DFT results

H at an interstitial site in amorphous Al-Sn-Zn oxide (Al:Sn:Zn = 1:2:4 at. ratio), charge -1, with H bonded to Zn at 1.62 Å, Zn at 1.69 Å, and 2.40 Å from the nearest O
functional: r2SCAN meta-GGA
remark: a learned potential made the glass; this method's wavenumbers just missed their lab check
highest harmonic vibrational frequency of H: 1698 cm⁻¹
QB(H): -0.41 e